formula & system & theory & remark & bond length Ge-H [Å] & shortest bond length Ge-Si [Å] & longest bond length Ge-Si [Å] & bond length Ge-C (to the adsorbate) [Å] \\
\hline
Si0.5Ge0.5(100), with OH on each dimer's Si and H on its Ge, on alternate sides of the row & surface Ge atom (bonded to H and 2 Si, and to C of the adsorbate; 1.4 Å below the adsorbate-free surface's top heavy atom) beside reacted C2H4 (inserted into a surface Ge-Si bond), coverage 0.82 per nm² & r2SCAN+rVV10 & one random arrangement of the alloy; other products may be lower & 1.55 & 2.38 & 2.41 & 1.98 \\